First-principles data

[r²SCAN] diffusion of the Mo self-interstitial along the coincidence interface of tetragonal MoSi2(110) with Si-terminated 3C-SiC(111), matched at 4:9 surface cells, rotated by 0.1°, SiC strained by -2% and -2.3% (remark: this method missed its lab check; an idealized interface; the defect's lowest form includes an antisite, and might come apart): segregation energy relative to the same defect in bulk MoSi₂ (negative = favourable) = -5.55 eV
[RPBE] diffusion of the Mo self-interstitial along the (112)[1-10] symmetric tilt grain boundary in C11b MoSi2 (remark: not checked against measurements): segregation energy relative to the same defect in bulk MoSi₂ (negative = favourable) = -5.66 eV